According to RPBE on r2SCAN geometries, one impact of a neutral 25 eV Br atom on rearranged form of amorphous Si3N4 with F and NH (incident along the normal, on a line that passes 1.77 Å from H 0.7 Å above the top and 1.30 Å from N at the top, slab at 0 K, at the moment of the greatest force on the projectile) (remark: not checked against measurements; one trajectory, not a mean; a learned potential made the glass) has a potential energy (relative to the slab at rest and the projectile far away) of 10.37 eV.

At the r2SCAN+rVV10 on r2SCAN geometries level, one impact of a neutral 5 eV H atom on bare MgO(100) (incident along the normal, aimed at a point 0.1 Å from the highest Mg atom, on a line that passes 0.10 Å from Mg at the top and 0.09 Å from O 2.1 Å below the top, slab at 0 K, at the moment of the greatest force on the projectile) (remark: not checked against measurements; one trajectory, not a mean) shows a potential energy (relative to the slab at rest and the projectile far away) of 4.74 eV.

At the r2SCAN+rVV10 on r2SCAN geometries level, one impact of a neutral 50 eV Ar atom on Si(111), with one H on each top Si atom, after 7.8 exchanges per nm² of H for F (incident along the normal, aimed at a point 0.1 Å from the highest Si atom, on a line that passes 0.10 Å from F 1.6 Å above the top and 0.10 Å from Si at the top, slab at 0 K, at the moment of the greatest force on the projectile) (remark: not checked against measurements; one trajectory, not a mean) shows a potential energy (relative to the slab at rest and the projectile far away) of 23.06 eV.

At the RPBE on r2SCAN geometries level, one impact of a neutral 25 eV Xe atom on uncovered W(110) substrate (normal incidence, impact line 0.87 Å from a top W atom and 0.84 Å from another W atom 2.1 Å below the top, slab at 0 K, at peak force on the projectile) (remark: not checked against measurements; one trajectory, not a mean) shows a potential energy (relative to the slab at rest and the projectile far away) of 14.13 eV.

According to PBEsol on r2SCAN geometries, one impact of a neutral 50 eV Ar atom on α-quartz SiO<sub>2</sub>(0001) with a geminal silanol coverage of 9.7 nm⁻² after HF addition at 2.8 nm⁻² (incident along the normal, on a line that passes 1.49 Å from H 2.4 Å above the top and 1.65 Å from O 1.6 Å above the top, slab at 0 K, at the moment of the greatest force on the projectile) (remark: not checked against measurements; one trajectory, not a mean) has a potential energy (relative to the slab at rest and the projectile far away) of 16.99 eV.